First-principles data

Task: estimate the PBEsol+DMFT result for substitutional manganese on the nickel site in monoclinic FeNiSe$_{4}$ in #12 (1-in-6 replacement).
Answer: largest persistent d-electron local moment in the paramagnet 3.097 μ_B and largest equal-time local magnetic moment of any d shell 3.345 μ_B